First-principles data

We ran r2SCAN+U on Mn4Pd9O26 (space group Pnnm) and found that its density is 6.74 g cm⁻³ and its decomposition energy ΔEd (compound minus competing phases) is 15 meV per atom.
When BaPb2BrF5 (space group P4/nmm) is calculated with DFT (r2SCAN), the B0 is 42 GPa.